Calculated properties

Compound  Symmetry  Case  Theory  Result
HfZr2Rh3  -  (001) film, about 15 Å thick (on the ordered crystal's own axes)  DFT-HSE06  density of states within about 0.2 eV of the Fermi level 0.356 states/eV per atom
SrZnGa  Imm2  -  DFT-r2SCAN  density of states within about 0.4 eV of the Fermi level 0.401 states/eV per atom
L12 PtNi3  Pm-3m  nickel-site sodium, 1/24 substitution  DFT-PBEsol  density of states within about 0.4 eV of the Fermi level 1.460 states/eV per atom; spin polarisation near the Fermi level -50.49 %; net spin moment of the cell 18.15 μB; largest spin moment on one atom 0.825 μB
(110)-oriented FrZnI3 surface  Cmc2_1  14.5-Å-thick slab  HSEsol  electron affinity 2.14 eV